First-principles data

| formula | space group | case | functional | remark | result |
|---|---|---|---|---|---|
| MoFeIr6 | No. 123 | Nb substitutional on Mo, 1 of 4 replaced | MS1 | not the ground state | N(E) within ~0.4 eV of EF 0.718 states/eV per atom; spin polarisation in the vicinity of the Fermi level 17.26 %; total spin magnetic moment of the cell 14.8 μ_B; maximum local spin moment 3.219 μ_B |
| ordered ZrTa0.5Nb0.5Te4 | No. 164 | neutral Zr-site vacancy, 36 atoms per supercell | optB88-vdW | - | N(E) within ~0.4 eV of EF 0.565 states/eV per atom |
| ordered AuIn0.5Al1.5 | No. 115 | - | vdW-DF-cx | - | N(E) within ~0.4 eV of EF 0.283 states/eV per atom |
| IrPdNi2Si2 | P4mm | - | r2SCAN+rVV10 | - | N(E) within ~0.4 eV of EF 0.357 states/eV per atom |
| Sr2MgAu4Si3 | No. 115 | - | HSE06 | - | N(E) within ~0.4 eV of EF 0.312 states/eV per atom |
| ZrVCo4 | No. 216 | - | GGA-PBEsol | doubtful | N(E) within ~0.4 eV of EF 1.588 states/eV per atom; spin polarisation in the vicinity of the Fermi level -25.36 %; maximum local spin moment 0.807 μ_B |
| SrGaSi | No. 187 | - | GGA-PBEsol | - | N(E) within ~0.4 eV of EF 0.363 states/eV per atom |
| LaZnSn | No. 194 | - | GGA-PBEsol | - | N(E) within ~0.4 eV of EF 0.260 states/eV per atom |